Computed values

With LAK ΔSCF on r²SCAN geometries, we obtain for a hydroxyl's O at interstitial H (charge -1; with two electrons trapped on metals) in a-GaZnO (Ga:Zn = 1:1) (remark: a learned potential made the glass; some sites may ionize in a larger cell; most sites include a lasting rearrangement of the glass) a scatter (1σ) of the core-level O 1s binding-energy shift (over 33 sites) of 0.44 eV.

With r²SCAN ΔSCF, we obtain for a hydroxyl's O at an O vacancy holding two H (charge +2) in a-InGaO (In:Ga = 1:5) (remark: a learned potential made the glass; some sites include a lasting rearrangement of the glass) a scatter (1σ) of the core-level O 1s binding-energy shift (over 9 sites) of 0.46 eV.

Calculations on the O atom (of those within 4 Å) whose 1s level changes most at interstitial H (charge -1) in amorphous In-Zn oxide (In:Zn = 1:3) with LAK ΔSCF on r²SCAN geometries (remark: not checked against measurements; a learned potential made the glass; some sites may ionize in a larger cell; some sites aren't minima in HSE06; some sites include a lasting rearrangement of the glass; most sites probably have a lower form) yield a scatter (1σ) of the core-level O 1s binding-energy shift (over 28 sites) of 0.34 eV.

Calculations on a hydroxyl's O at interstitial H (charge -1; with two electrons trapped on metals) in amorphous In2O3 with LAK ΔSCF on r²SCAN geometries (remark: a learned potential made the glass; most sites may ionize in a larger cell; some sites aren't minima in HSE06; most sites include a lasting rearrangement of the glass; most sites are probably less stable than at charge +1) yield a scatter (1σ) of the core-level O 1s binding-energy shift (over 35 sites) of 0.39 eV.

With HSE06 ΔSCF on r²SCAN geometries, we obtain for the O atom (of those within 4 Å) whose 1s level changes most at an O vacancy (charge +2) in amorphous In-Ga-Zn-O (In:Ga:Zn = 4:2:3) (remark: not checked against measurements; a learned potential made the glass; some sites aren't minima in HSE06; some sites include a lasting rearrangement of the glass) a scatter (1σ) of the core-level O 1s binding-energy shift (over 24 sites) of 0.58 eV.

Calculations on the O atom (of those within 4 Å) whose 1s level changes most at an O vacancy holding one H (charge -1; with two electrons trapped on metals) in amorphous InGaZnO4 generated with a cooling rate of 270 K/ps with LAK ΔSCF on r²SCAN geometries (remark: not checked against measurements; a learned potential made the glass; most sites may ionize in a larger cell; some sites aren't minima in HSE06; some sites include a lasting rearrangement of the glass; most sites are probably less stable than at charge +1) yield a scatter (1σ) of the core-level O 1s binding-energy shift (over 26 sites) of 0.56 eV.

With LAK ΔSCF on r²SCAN geometries, we obtain for a hydroxyl's O at an O vacancy holding two H (charge +2) in amorphous In-Ga-Zn oxide (In:Ga:Zn = 1:3:2) (remark: a learned potential made the glass; some sites include a lasting rearrangement of the glass) a scatter (1σ) of the core-level O 1s binding-energy shift (over 8 sites) of 0.56 eV.

With LAK ΔSCF on r²SCAN geometries, we obtain for the O atom (of those within 4 Å) whose 1s level changes most at an O vacancy holding one H (charge -1; with two electrons trapped on metals) in a-InZnO (In:Zn = 1:1) (remark: not checked against measurements; a learned potential made the glass; most sites may ionize in a larger cell; some sites aren't minima in HSE06; most sites are probably less stable than at charge +1) a scatter (1σ) of the core-level O 1s binding-energy shift (over 18 sites) of 0.44 eV.

With LAK ΔSCF on r²SCAN geometries, we obtain for a hydroxyl's O at interstitial H (charge -1; with two electrons trapped on metals) in a-InZnO (In:Zn = 1:5) (remark: a learned potential made the glass; most sites may ionize in a larger cell; some sites include a lasting rearrangement of the glass; most sites are probably less stable than at charge +1) a scatter (1σ) of the core-level O 1s binding-energy shift (over 24 sites) of 0.51 eV.